DFT results

ordered CdSe0.25S0.75 in I-42m, #121, Cl substituting for S (ClS); a hydrogen-like model (on r2SCAN's band mass) (remark: a hydrogen-like estimate); dopant donor level below the CBM 0.02 eV; energy separation between the deepest defect level and the nearest band edge 0.02 eV
Mg3Co2Sc2O8 in Fmmm, #69; HSE06; ΔH_f -2.65 eV atom⁻¹
BaLaAlOsSiO3 in P4/nmm, #129; r2SCAN; V/N 15.5 A^3/atom
SnNbO4 in Cm, #8; r2SCAN; bulk modulus 157 GPa
MnSi2 in I4/mmm, #139; r2SCAN; maximum local magnetic moment 1.43 μB; volume magnetization μ_0M 0.00 T; absolute value of the spin polarization at E_F 0.00 %; lowest energy among non-FM spin configurations, referenced to FM -19 meV per magnetic atom
CaCoSi2 in Pbcm, #57; r2SCAN; density ρ 3.92 g/cc; energy above the convex hull of competing phases 25 meV/atom; atomization energy per atom 4.56 eV atom⁻¹; total DOS at the Fermi energy 0.41 per eV per atom
Cs9K3Mn2W4O24 in P-1, #2, neutral O vacancy (VO), O-rich limit; r2SCAN+U; ΔE_f 1.76 eV
Ba3Ag2O5 in Immm, #71; HSE06; calculated electronic band gap 0.00 eV
Ag15CuB16O32 in P1, #1; r2SCANh; magnetic moment per atom 0.00 μB per atom
SnV2Br6 in P-1, #2; HSE06; calculated electronic band gap 2.73 eV
OsGe2 in C2/m, #12; r2SCAN+rVV10; density ρ 11.93 g/cc; energy above the convex hull of competing phases -18 meV/atom; atomization energy per atom 5.65 eV atom⁻¹; total DOS at the Fermi energy 0.09 per eV per atom; vs measured: density = 11.9 g/cm³ (monoclinic, X-ray density)
(H3O)Hg(HF)F3 in P-3m1, #164; r2SCAN+rVV10; V/N 11.7 A^3/atom
ScTi2N3 in P4/nmm, (001) surface; r2SCAN; surface formation energy 1.24 J m-2
TiTa2CN2 in P63/mmc, #194, Cu in dilute solid solution; r2SCAN; solution energy of Cu relative to its pure element 2.20 eV; enthalpy of dissolution per Cu atom at saturation 2.20 eV; volume change per Cu solute atom 0.5 Å³; solution enthalpy difference (at saturation minus from the element) 0.00 eV
SnGe2O6 in P42/mnm; r2SCAN; calculated electronic band gap 2.05 eV
Mn4GaSe8 in F-43m, #216; r2SCAN+rVV10; shear modulus 26 GPa; Young's modulus of elasticity 67 GPa